Simulation summary

Formula; System; Method; Remark; Result
bare (-111) surface of monoclinic ZrO2; C atom (bonded to 2 O, and to O and Zr of the surface) of intact adsorbed CO2, areal coverage of 0.75 per square nanometer; r²SCAN ΔSCF on r²SCAN+rVV10 geometries; not checked against measurements; C 1s BE shift, initial-state part (reference: C bonded to 2 O in gas-phase CO2) -0.09 eV
hydroxylated α-Al2O3(0001), with 15.3 bridging OH per nm²; "C atom (in C10H14IrO4; bonded to O and 2 C; C-O 1.28 Å, C-C 1.40 to 1.50 Å; one of 2 alike) of the adsorbed product of the step O-H* + Ir(acac)3 → O-Ir(acac)2* + Hacac, coverage 0.73 per nm²"; r²SCAN ΔSCF on r²SCAN+rVV10 geometries; "not checked against measurements; the product may have lower forms"; initial-state part of the C 1s shift (relative to C bonded to O and 2 C in gaseous Ir(acac)3) -0.14 eV
bare (-111) surface of monoclinic HfO2; C atom (bonded to O and Co) of intact adsorbed CoCp(CO)2, areal coverage of 0.76 per square nanometer; r²SCAN ΔSCF on r²SCAN+rVV10 geometries; not checked against measurements; initial-state part of the C 1s shift (relative to C bonded to O and Co in gaseous CoCp(CO)2) 0.43 eV
bare Ti(0001); "C atom (in C6H12NSi2; bonded to 3 H and Si; C-Si 1.87 Å; one of 2 alike) of reacted SiMe3(NHSiMe3) (split into C6H12NSi2 (on Ti) and 7 × H (on Ti)), coverage 0.84 per nm²"; r²SCAN ΔSCF on r²SCAN+rVV10 geometries; "not checked against measurements; other products may be lower"; initial-state part of the C 1s shift (relative to C bonded to 3 H and Si in gaseous SiMe3(NHSiMe3), after adding the adsorbate-free surface's work function) 1.13 eV
α-cristobalite SiO2(101) surface with 4.9 single silanol groups per nm²; "C atom (in C8H17N2Ni; bonded to 2 N and C) of the adsorbed product of the step O-H* + Ni(iPr-amd)2 → O-Ni(iPr-amd)* + HiPr-amd (iPr-amd = N,N'-diisopropylacetamidinato), areal coverage of 0.61 per square nanometer"; r²SCAN ΔSCF on r²SCAN+rVV10 geometries; "not checked against measurements; the product may have lower forms"; C 1s BE shift, initial-state part (reference: C bonded to 4 H in gas-phase CH4) 3.73 eV
bare Si(100), with buckled dimers (p(2×2)); "C atom (bonded to 3 F and C; one of 2 alike) of intact adsorbed hexafluoroacetylacetone (enol), coverage 0.85 per nm²"; r²SCAN ΔSCF on r²SCAN+rVV10 geometries; not checked against measurements; initial-state part of the C 1s shift (relative to C bonded to 3 F and C in gaseous Hhfac, a mean over 2 such atoms) -0.34 eV
adsorbate-free Ta(110); "C atom (in C2H5Al; bonded to 3 H and Al) of reacted AlMe3 (split into C2H5Al (on Ta), H (on Ta) and CH3 (on Ta)), areal coverage of 0.81 per square nanometer"; r²SCAN ΔSCF on r²SCAN+rVV10 geometries; "not checked against measurements; other products may be lower"; initial-state part of the C 1s shift (relative to C bonded to 3 H and Al in gaseous AlMe3, after adding the adsorbate-free surface's work function) 0.97 eV